Task: estimate the PBEsol on rescaled r²SCAN geometries result for O trapped at a vacancy of Ta in TaN (P-62m) (the lowest of the inequivalent Ta sites, O next to 3 Ta and 6 N, including the vacancy's formation, O taken from O2 gas, removed Ta referred to the pure element) (remark: not checked against measurements).
Answer: heat of solution without zero-point correction 0.83 eV and energy of solution corrected for zero-point vibrations using r2SCAN frequencies 0.89 eV

Q: What does transition-state theory on HSE06-D3(BJ)//r²SCAN+rVV10 give for the reaction GeH4 → GeH3* + H* (with the H going to the surface's O, opening one of the surface's Si-O bonds) on amorphous SiO2 with a methylated surface, used as a model of SiOCH, having 2.8 Si-CH3 and 1.4 OH per square nanometer (surface cell area 1.45 nm², p = 10 Pa) (remark: r2SCAN+rVV10 missed its lab check on sticking probabilities; a lower path may exist; one patch of a glass that a learned potential made; the slab may have a lower form; with estimated vibrations)?
A: The common logarithm of the forward reaction rate coefficient (per second, from the adsorbed state) at 250 °C is -15.7.

Task: estimate the HSE06 + Boltzmann transport with a constant mean free path result for SrNi2Ge2 (I4/mmm) (r2SCAN structure) (remark: the same calculation in r2SCAN missed its lab check).
Answer: ordinary RH at 295 K (H ∥ a, low-field limit, negative if electron-like) 0.102 ×10⁻¹⁰ m³/C, ordinary Hall resistivity per unit field ρH/B at 295 K for weak B along c (negative for electron-like conduction) 0.540 ×10⁻¹⁰ m³/C and directional mean of the ordinary Hall coefficient for ωcτ ≪ 1 at 295 K (RH < 0 for electrons) 0.248 ×10⁻¹⁰ m³/C

Task: estimate the r²SCAN-D4/SMD//B3LYP-D4 result for the cleavage of the Si–H bond in the SiGe cluster model Si(GeH3)2(SiH3)-H by aqueous F⁻ (3 additional explicit water molecules, 1 M etchant, associative mechanism) (remark: this method missed its lab check).
Answer: Gibbs free energy of the reactant complex relative to the separated reactants at 25 °C 35.4 kJ/mol, ΔG of TS1 for Si-F bond formation at 25 °C with respect to the separate reactants 55.5 kJ/mol, ΔGIM relative to the sum of the isolated reactants (adduct intermediate, T = 25 °C) 50.2 kJ/mol, ΔG_TS2 (Si-H breaking + H transfer, T = 25 °C, relative to the free reactants) 113.4 kJ/mol and G_rel of the product complex (25 °C, reference: infinitely separated reactants) -8.6 kJ/mol

Q: What does ωB97M-V//ωB97X-D3(BJ) give for the gas-phase oxidative-addition pathway from Ru(CO)4 + SiH2Cl2 to Ru(SiH2Cl)Cl(CO)4?
A: The Eckart tunneling correction factor for the highest transition state at 100 °C is 1, the Eckart tunneling correction factor for the highest transition state at 200 °C is 1, the Eckart tunneling correction factor for the highest transition state at 300 °C is 1 and the Eckart tunneling correction factor for the highest transition state at 400 °C is 1.

Q: What does HSE06 on r²SCAN+rVV10 geometries give for yttrium–titanium co-doped tetragonal Hf0.5Zr0.5O2 (P42/nmc), on 12.5% and 6.25% of cation sites respectively, with 3.12% of O sites vacant as compensation (unstressed, disorder represented by a single Hf13Zr13Y4Ti2O62 quasirandom cell) (remark: not checked against measurements; the tetragonal cell is distorted, and is tetragonal only on average)?
A: The calculated band gap (counting any defect levels) is 5.1 eV.

Task: estimate the ωB97X-D3(BJ) result for the product complex of the gas-phase ligand exchange Pt(acac)2 + AlCl3 → Pt(acac)Cl + Al(acac)Cl2 (singlet; acac: acetylacetonate).
Answer: entropy minus the summed entropies of the isolated reactants, all at 1 bar and 298 K -157.2 J/(mol K), Pt···Cl separation in the additional bonding contact between the reactants 2.30 angstrom, MBO(Pt–Cl) for the additional bond between reactants 1 and 2 0.61 and sum of Hirshfeld atomic charges Σq over the fragment from reactant 1 0.12 e

Task: estimate the rev-vdW-DF2//r²SCAN+rVV10 result for HF adsorbed on clean Si(100)-p(2×2) with tilted dimers, 3.4 molecules nm⁻² (1.18 nm² supercell) (remark: r2SCAN+rVV10 missed its lab check on level shifts).
Answer: change in the vacuum level from the unmodified surface, with potentials aligned deep in the slab 0.43 eV

Task: estimate the ωB97M-V/SMD//B3LYP-D4 result for Si–F bond scission by OH⁻(aq) in the Si(SiH3)3–F cluster representing a halogen-etched Si surface (4 additional explicit water molecules, 1 M etchant, associative mechanism) (remark: this method missed its lab check).
Answer: ΔG‡ at 25 °C (maximum rise in G from the reactants or any prior minimum) 19.6 kJ/mol and per-bond log10 TST rate (rate in s⁻¹) for 1 M etchant at T = 25 °C 9.4

Q: What does r²SCAN+rVV10 give for the reaction F* + BF2* → BF3 (ligand's removal by a reducing agent's fragment; following BF3 → BF2* + F*; the grafted B is bonded to two Rh of the surface) on Rh(111) clean surface (0.99 nm² supercell) (remark: r2SCAN+rVV10's magnetism here may be an artefact)?
A: The d(B–F) at the TS (bond formed) is 2.08 angstrom, the TS bond length of the shorter of the two B–Rh bonds that are cleaved is 3.12 angstrom, the transition-state interatomic distance of the B–Rh bond broken in the reaction, larger of two values is 3.42 angstrom, the TS bond length r(F–Rh), shortest of 3 bonds broken in the reaction is 2.21 angstrom, the TS bond length r(F–Rh), longest of 3 bonds broken in the reaction is 2.86 angstrom and the lower bound on the size of the imaginary frequency along the reaction coordinate at the TS is 229 cm^-1.

Q: What does ωB97M-V/SMD//B3LYP-D4 give for the attack of the F⁻ ion on Si(SiH3)3–Br (a cluster mimicking halogen-etched silicon) with Si–Br bond cleavage under aqueous conditions (3 additional explicit water molecules, 1 M etchant, associative mechanism) (remark: this method missed its lab check)?
A: The electronic energy of the entrance-channel complex relative to the separated-reactant asymptote is -22.5 kJ/mol, the relative electronic energy of the adduct intermediate (separated reactants set to zero) is -111.9 kJ/mol and the relative electronic energy of the product complex (separated reactants set to zero) is -114.3 kJ/mol.

Task: estimate the ωB97X-D3(BJ) result for gaseous SiFI3⁺ (doublet, cation of: fluorotriiodosilane).
Answer: Si-F internuclear distance 1.567 angstrom, minimum Si–I distance between central atom and ligand 2.328 angstrom, max. central atom-ligand distance d(Si-I) 2.433 angstrom, smallest angle subtended at silicon by its fluorine and iodine neighbours 110 degrees, maximum F-Si-I angle 115 degrees and I-Si-I bond angle (min.) 82 degrees